[r²SCAN] CdCN2 [R-3m, No. 166], +4.5% shear strain between [0001] and [11-20]: lowest optical phonon at the zone centre (negative if imaginary) = 190.8 cm⁻¹